formula	symmetry	system	theory	remark	largest U–ligand distance in the first coordination shell [angstrom]
PtU	Cmcm	(001) biaxial strain, ε = +3.6%	DFT-PBEsol	doubtful: a label or description may not fit the structure that was computed	3.091